According to Stillinger-Weber (force field), Cd3Hg4STe6 (space group R3m, No. 160) has a cell volume per atom of 32.4 Å³/atom.

According to DFT (PBEsol), K2PdF3Cl (space group Amm2) has an a-axis length of 3.584 Å, a length of lattice vector b of 9.533 Å, a cell length c of 8.032 Å, a mass density of 3.353 g/cm³ and a mean nearest-neighbour distance of 2.226 Å.

At the PBEsol+DMFT level, V2P (space group I4/mcm, No. 140) shows a largest long-lived d-shell local moment in the paramagnetic state of 0.209 Bohr magnetons, a largest instantaneous d-shell moment m_inst of 1.870 Bohr magnetons and a quasiparticle mass enhancement 1/Z of 1.272.

According to DFT-LDA, W2Se (space group C2/m, No. 12) has a N(E) within ~0.4 eV of E_F of 0.588 states/eV per atom.